AlInO3 (space group Pm-3m) by PBE → atomic volume 10.3 Å³/atom
Al3Ru2Ni (space group P-3m1) by MACE-MPA-0 (machine-learned potential) → formation energy per atom -0.69 eV/atom